Simulation summary

At the r2SCAN molecular dynamics level, the recoil ejection of HfCl from the surface of initially bare amorphous HfO2, with O replaced by 2 Cl at 2.5 per nm² (kick away from the surface along its normal, on HfCl as a whole incl. bridging ligands, 3 Hf-O, 3 Hf-Cl and 1 Cl-Hf anchoring bonds, Hf 3.63 Å below the topmost atom, 1.19 nm² cell, 0 K) (remark: not checked against measurements; a learned potential made the glass) shows an estimated outward kinetic energy of the ejected HfCl4 after a recoil of 20.44 eV of 2.41 eV and an estimated outward kinetic energy of the ejected HfCl4 after a recoil of 27.38 eV of 9.23 eV.
At the r2SCAN+rVV10//rev-vdW-DF2 level, H transfer to the surface (Si3H8* → SiH3SiH2SiH2* + H*) on the Si-terminated Mo3Si(110) slab with a preadsorbed I layer of 5.9 atoms nm⁻² (surface cell area 1.35 nm²) (remark: the same calculation in rev-vdW-DF2 missed its lab check on clean surfaces' barriers; it may split as it lands; the barrier may be far too high, as the top wasn't joined to the reactant; getting through the layer probably has a higher barrier; no saddle, as the path falls straight to the products) shows a barrier along the proposed path, relative to the adsorbed reactant of 0.90 eV.
According to r2SCAN on HSE06 geometries, the Y_Al–Vac_O center in sapphire (Al2O3) (charge +1, spin 1/2, about C1 symmetry, nucleus: O with 4 Al at 1.91 to 1.98 Å, 4.24 Å from the atom with the most spin) has a quadrupolar coupling constant χ of oxygen-17 of 2.84 MHz and a site spin magnetisation (Voronoi-cell integration) of 0.033 electrons.
According to r2SCAN, a Janus monolayer of SnS-type SiGeS2 with the SiS half above and the GeS half below (polar distortion along the in-plane diagonal, lattice fully optimized) (remark: not checked against measurements; the gap closes away from the polar form, so it's sensitive to the k-mesh) has a total energy with respect to the polar structure of 318.69 meV per 4-atom cell.